DFT results

Cu in Fm-3m, solute W on the (100) surface, unreconstructed, with the step along [011], on the vicinal (9 -1 1) surface with terraces 11.4 Å wide, one W per 7.6 Å of step, with W in place of a step-edge Cu atom; RPBE on rescaled PBEsol geometries (remark: relaxed with another moment than this method's); magnetic moment of W: 1.8 μB